Simulation summary

## monoclinic ZrO2, O-site F neighboring Zr-site Si, charge 0, spin 1/2, on the O site with 4 Zr at a mean 2.21 Å, about C1 symmetry, nucleus: F with 3 Zr at 2.21 to 2.33 Å and 1 O at 2.48 Å, part of the defect, 2.76 Å from the atom with the most spin
DD-PBE0 on HSE06 geometries results
remark: this charge is never the stable one
isotropic ¹⁹F hyperfine coupling constant: 282 MHz
anisotropic hf coupling A_aniso of ¹⁹F (A∥ = A_iso + 2A_aniso): 31.7 MHz
integrated spin magnetization in the atom's Voronoi volume: 0.050 electrons

## the intermediate in the aqueous cleavage of the Si-C bond of Si(OH)3-CF3 (a cluster model of a low-k film, as made or after a plasma) by acid hydrolysis with H3O⁺, 3 further explicit waters, etchant at 1 mol/L, associative path; at this point: adduct
ωB97M-V/SMD//B3LYP-D4 results
Si(central)–C(leaving) Wiberg index: 0.60
q_IAO(central Si): 1.76 e
charge of the departing C atom in the intrinsic atomic orbital basis: 0.55 e

## a-InGaZnO (In:Ga:Zn = 3:1:2), In atom (bonded to 5 O and 1 H; to 6 O without the defect; 2.06 Å from the defect) at an O vacancy holding one H (charge -1; as H on metal; the missing O was bonded to 1 In and 2 Zn; nearest metals Zn at 1.8 Å, Zn at 2.0 Å, In at 2.1 Å, In at 3.3 Å and Ga at 3.4 Å)
HSE06 on r2SCAN geometries results
remark: such values missed their lab check, which had only other elements; a learned potential made the glass; it may ionize in a larger cell; metals trap two of the electrons, and in HSE06 such forms are almost never as stable as charge +1
¹¹⁵In nuclear quadrupole coupling constant (C_Q): -209 MHz

## reaction CuH* → Cu* + H* on Al/Cu-terminated θ-CuAl2(101)
rev-vdW-DF2 results
remark: this method missed its lab check
E_a from the adsorbed reactant: 0.11 eV

## amorphous Si3N4 with 4.3 F and 4.3 NH per nm², etch step (*N)3SiF + HF(g) + HF(g) → (*N)2SiF2 + *NH + HF(g) (HF breaking the Si-N back bond, with a second HF as the proton's relay), at the Si that starts bonded to F at 1.58, N at 1.73, N at 1.77 and N at 1.80 Å, whose 1.80 Å bond breaks, 1.16 nm² cell
RPBE//r2SCAN+rVV10 results
remark: not checked against measurements; one patch of a glass that a learned potential made; one site of one small amorphous model; the surface is metastable, as it has a lower form
combined adsorption energy E_ads of both molecules in the pre-reaction complex (negative if favourable): -0.57 eV

## interstitial Ir in amorphous CaMgSi2O6, net charge +1, mean of the cells
DD-PBE0 on r2SCAN geometries results
remark: not checked against measurements; a learned potential made the glass
activation barrier for moving 10 Å from the ground-state site: 3.21 eV

## gas-phase formation of HfH3I and AlH2I from HfH2I2 and AlH3 via ligand exchange
PW6B95-D3(BJ)//ωB97X-D3(BJ) results
remark: not checked against measurements
heat of reaction ΔH at 298 K: 53.0 kJ mol⁻¹

## HfF4 surface with (-111) orientation, ligand transfer F* + SiCl2(CH3)2 → Cl* + SiFCl(CH3)2, which hands Cl to a top Hf atom (originally bonded to 6 F), 1.78 nm² slab cell
transition-state theory on rev-vdW-DF2//r2SCAN+rVV10 results
remark: r2SCAN+rVV10 missed its lab check on barriers
log10(rate/s⁻¹) per free site, from the gas at 1 Torr and 150 °C: -2.9
log10(rate/s⁻¹) per free site, from the gas at 1 Torr and 250 °C: -2.5
log10(rate/s⁻¹) per free site, from the gas at 1 Torr and 350 °C: -2.2
log10(k/s⁻¹) from the adsorbed state at 150 °C: 5.9
log10(k/s⁻¹) from the adsorbed state at 250 °C: 7.1
log10(k/s⁻¹) from the adsorbed state at 350 °C: 7.9